Computed values

With PBEsol, we obtain for AuPd$_2$In (P4/mmm) an orientation-averaged ρλ product of 25.84 10⁻¹⁶ Ω m², a resistivity–mean free path product in the basal plane of 30.55 10⁻¹⁶ Ω m², a ρλ along the c-axis of 19.75 10⁻¹⁶ Ω m², a ν (Hill average) of 0.333, a v$_L$ (polycrystal) of 4.334 km/s and a transverse wave speed c$_T$ in a polycrystalline solid of 2.171 km/s.
Calculations on LuAgOSe (P4/nmm) with r2SCAN yield a cell volume per atom of 17.8 Å³/atom.
With HSE06, we obtain for RuAuSn$_4$ (P4/mmm) a lowest ω$_{opt}$(Γ) (< 0 if imaginary) of 72.55 cm-1.
Calculations on ZnSe (P6$_3$/mmc) with WC yield a mean density of states in a window of roughly ±0.2 eV centred on E$_F$ of 0.169 states/eV per atom and a Fermi velocity averaged over the Fermi surface of 3.440 10⁵ m/s.